First-principles data

RPBE on r2SCAN geometries run on Mg on Ti's site in amorphous Ti42C17N41, mean over sites (remark: not checked against measurements; a learned potential made the glass; sites were chosen for an easy hop of the host's atom) finished: jump barrier into an adjacent titanium vacancy = 0.43 eV